We ran r2SCAN with semicore states on an O atom (bonded to 1 Ga and 3 Zn at 1.87 to 1.98 Å) in amorphous InGaZnO_x (In/Ga/Zn molar ratio 1/3/2) (defect-free quenched configuration #1) (remark: such values missed their lab check; a learned potential made the glass) and found that its ¹⁷O NMR quadrupolar coupling parameter C_Q is 2.12 MHz.

We ran r2SCAN on r2SCAN+rVV10 geometries on a Hf atom (in Br2HHfO; bonded to O and 2 Br, and to 3 O of the surface) of the adsorbed product of the step O-HfBr3* + H2O → O-HfBr2(OH)* + HBr (earlier: HfBr4 binds at O-H and loses Br as HBr) on hydroxylated (-111) face of monoclinic-phase HfO2 bearing 2.3 terminal and 2.3 bridging OH groups per square nanometer (θ = 0.76 nm⁻²) (remark: the product may have lower forms) and found that its Bader effective charge of hafnium in the ground state is 2.54 e, its Bader charge of Hf with the core hole (hole charge included) is 2.62 e and its core-hole-induced increase in the adsorbate's Bader electron count (overestimates CT) is 0.49.

When the etch step (*O)SiF3 + FNO(g) → *ONO + SiF4(g) (FNO breaking the last Si-O back bond; once the site has reacted with 2 HF) on amorphous SiO2 with 4.1 OH per nm² (at the Si that starts bonded to F at 1.56, F at 1.57, F at 1.57 and O at 1.60 Å, whose 1.60 Å bond breaks, 1.45 nm² cell) is calculated with transition-state theory on HSE06-D3(BJ)//r2SCAN+rVV10 (remark: r2SCAN+rVV10 missed its lab check on barriers; a lower path may exist; one patch of a glass that a learned potential made; one site of one small amorphous model; the products lie above the transition state; the surface is metastable, as it has a lower form), the log₁₀ of the barrier-crossing rate (s⁻¹ per free site) from the gas phase at 25 °C and 1 Torr is -1.4, the log₁₀ of the barrier-crossing rate (s⁻¹ per free site) from the gas phase at 250 °C and 1 Torr is -0.1, the log₁₀ of the barrier-crossing rate (s⁻¹ per free site) from the gas phase at 600 °C and 1 Torr is 0.7, the log₁₀[k(25 °C)/s⁻¹] for reaction from the adsorbed complex is 4.2, the log₁₀[k(250 °C)/s⁻¹] for reaction from the adsorbed complex is 7.3 and the log₁₀[k(600 °C)/s⁻¹] for reaction from the adsorbed complex is 8.9.

When an In atom (bonded to 5 O at 2.10 to 2.21 Å) in amorphous In-Zn oxide (In:Zn = 1:1) (defect-free, quenched sample 3) is calculated with r²SCAN (remark: such values missed their lab check, which had only other elements; a learned potential made the glass), the C_Q(¹¹⁵In) is -98 MHz and the quadrupolar asymmetry parameter ηQ is 0.66.

When a self-supporting film (orientation (111), thickness 1.78 nm) of Ir (iridium) (Fm-3m, no. 225) (thickness of 8 atomic planes) is calculated with PBEsol + non-self-consistent spin-orbit coupling on rescaled r2SCAN geometries, the DOS at EF is 1.02 states/(eV atom).

We ran r2SCAN+rVV10 on the reaction O-H* + (O)2MoF4* → (O)3MoF3* + HF (later ligand exchange; following O-H* + MoF6 → O-MoF5* + HF and then O-H* + O-MoF5* → (O)2MoF4* + HF; the grafted Mo is bonded to two O and one OH of the surface) on hydroxylated α-Al2O3(0001), with 15.3 bridging OH per nm² (1.37 nm² cell) (remark: not checked against measurements) and found that its ΔE_rxn (separated products) is 1.06 eV, its reaction energy to infinitely separated products (best site among those sampled) is 0.13 eV, its pre-desorption reaction energy (to adsorbed products) is 0.35 eV and its product desorption energy is 0.71 eV.

We ran LAK on r2SCAN geometries on a Ga atom (bonded to 4 O; 3.84 Å from the defect) at an O vacancy (charge +2; the missing O was bonded to 2 Ga and 1 Zn; nearest metals Zn at 1.9 Å, Ga at 2.1 Å, Ga at 2.7 Å, In at 3.6 Å and Ga at 3.8 Å) in a-InGaZnO4 (remark: such values missed their lab check; a learned potential made the glass; includes a lasting rearrangement of the glass) and found that its ⁷¹Ga NMR quadrupolar coupling parameter C_Q is 12.9 MHz.

When tetragonal Hf0.5Zr0.5O2 in P42/nmc with Al at 12.5% and Ge at 6.25% of the cation sites and O vacancies at 3.12% of the O sites for charge neutrality (σ = 0, single SQS configuration, Hf13Zr13Al4Ge2O62) is calculated with r²SCAN (remark: not checked against measurements; the tetragonal cell is distorted, and is tetragonal only on average), the average high-frequency dielectric constant ε∞ is 4.58.